Calculated properties

A neutral H self-interstitial in lithium hydroxide in #129 (48-atom supercell, elemental reference states) was studied in PET-OMat-S (machine-learned potential) (remark: doubtful: it includes the strain energy of another functional's geometry), where its E_form equals 1.70 eV.